Calculated properties

the reaction cyclo[CH2CH2CH2CH2CH]* → cyclo[CH2CH2CH2CHCH]* + H* on Si-terminated hexagonal MoSi2(10-11) was studied in RPBE//rev-vdW-DF2, where its activation barrier from the adsorbed reactant equals 1.62 eV. Within optB88-vdW//rev-vdW-DF2, the surface reaction HCOOH(ad) → COOH(ad) + H(ad) on ethylbenzene-modified Mo(110) (1.7 molecules nm⁻²) (1.75 nm² cell, PhEt: ethylbenzene) (remark: the same calculation in rev-vdW-DF2 missed its lab check on clean surfaces' barriers; the barrier may be too high, as the path starts above the reactants' lowest state; the search may have missed a lower arrangement of the layer) is found to have an activation barrier from the adsorbed reactant of 0.54 eV and a reverse activation barrier from the separately adsorbed products of 1.03 eV.